{"compound": "AgCuO2", "space_group": "#53", "method": "LDA", "remark": "doubtful: it includes the strain energy of another functional's geometry", "ΔE relative to Pmmm [meV/atom]": 22.36}